Computed values

V3O4 (No. 227); DFT (r2SCAN); shear modulus: 60 GPa; modulus of elasticity in tension: 164 GPa
K2Ba2OTe2 (No. 139); DFT (r2SCAN); shear modulus: 13 GPa; modulus of elasticity in tension: 34 GPa
MoFe3Al6Si2 (No. 129); DFT (PBEsol); shear modulus: 114.6 GPa; modulus of elasticity in tension: 281 GPa
FeNi2Ge2As (No. 62); DFT (r2SCAN); shear modulus: 64 GPa; modulus of elasticity in tension: 163 GPa
ordered Hf0.5Zr1.5WRe3 (No. 8); DFT (r2SCAN); shear modulus: 76 GPa; modulus of elasticity in tension: 207 GPa
Sc2Ti2N3 (No. 12); DFT (r2SCAN); shear modulus: 138 GPa; modulus of elasticity in tension: 332 GPa
Cr3TaS8 (P-6m2); DFT (r2SCAN); shear modulus: 22 GPa; modulus of elasticity in tension: 55 GPa
SrSnSe2 (No. 123); r2SCAN+rVV10; shear modulus: 28 GPa; modulus of elasticity in tension: 70 GPa
CoFe2In3GaO10 (No. 160); r2SCAN+U; shear modulus: 68 GPa; modulus of elasticity in tension: 182 GPa
ordered BeZr0.5Ti0.5O3 (No. 148); DFT (r2SCAN); shear modulus: 112 GPa; modulus of elasticity in tension: 287 GPa
Ti3Ni8Zn5 (No. 221); DFT (r2SCAN); shear modulus: 50.1 GPa; modulus of elasticity in tension: 137 GPa
triclinic WO3; DFT (r2SCAN); shear modulus: 43 GPa; modulus of elasticity in tension: 97 GPa
MgPd2 (No. 62); DFT (r2SCAN); shear modulus: 44 GPa; modulus of elasticity in tension: 119 GPa
Ti2Ta4VCr11 (No. 156); DFT (r2SCAN); shear modulus: 93 GPa; modulus of elasticity in tension: 247 GPa
Ca2Cu3Mn3Ti2Tc6O24 (No. 3); r2SCAN+U; shear modulus: 84 GPa; modulus of elasticity in tension: 222 GPa
Si4C3NF (No. 62); DFT (r2SCAN); shear modulus: 53 GPa; modulus of elasticity in tension: 130 GPa
LiPbNdIrO6 (No. 7); DFT (r2SCAN); shear modulus: 45 GPa; modulus of elasticity in tension: 118 GPa
Zr6N7 (Cmcm); DFT (r2SCAN); shear modulus: 132.5 GPa; modulus of elasticity in tension: 336 GPa
ScVN2 (No. 194); DFT (r2SCAN); shear modulus: 197 GPa; modulus of elasticity in tension: 477 GPa
Cs2Ti2NbTe5 (No. 187); DFT (r2SCAN); shear modulus: 25 GPa; modulus of elasticity in tension: 63 GPa
Ca2CuNiN2 (P42/mnm); DFT (PBEsol); shear modulus: 56 GPa; modulus of elasticity in tension: 142 GPa
ThFe2SnC (Cmcm); DFT (r2SCAN); shear modulus: 56 GPa; modulus of elasticity in tension: 145 GPa
CrN (No. 187); DFT (r2SCAN); shear modulus: 192 GPa; modulus of elasticity in tension: 451 GPa [experiment: CrN (B1-NaCl, Fm-3m): Young's modulus = 400 GPa]
W2Fe3Co (No. 166); DFT (r2SCAN); shear modulus: 98 GPa; modulus of elasticity in tension: 240 GPa
Y10TiB16O3 (No. 164); DFT (r2SCAN); shear modulus: 152 GPa; modulus of elasticity in tension: 352 GPa
Li6SbH2I (Fm-3m); r2SCAN+rVV10; shear modulus: 29 GPa; modulus of elasticity in tension: 67 GPa
TiVRu4Ge2 (R-3m); DFT (r2SCAN); shear modulus: 131 GPa; modulus of elasticity in tension: 335 GPa
CoPt3 (No. 187); DFT (r2SCAN); shear modulus: 65 GPa; modulus of elasticity in tension: 179 GPa
VAs2O6 (No. 162); r2SCAN+U; shear modulus: 101 GPa; modulus of elasticity in tension: 251 GPa
CsTl3Cd6Te8 (No. 164); r2SCAN+rVV10; shear modulus: 12 GPa; modulus of elasticity in tension: 32 GPa
Cs3RbPb2SnSi (Cc); r2SCAN+rVV10; shear modulus: 5 GPa; modulus of elasticity in tension: 14 GPa
Li5Cd2In2Bi5 (No. 12); r2SCAN+rVV10; shear modulus: 14 GPa; modulus of elasticity in tension: 36 GPa